DFT results

## ordered CdS<sub>0.4</sub>Te<sub>0.6</sub> (1 0 0) (#44), 8.8 Å film
r²SCAN results
surface energy σ: 0.29 J/m²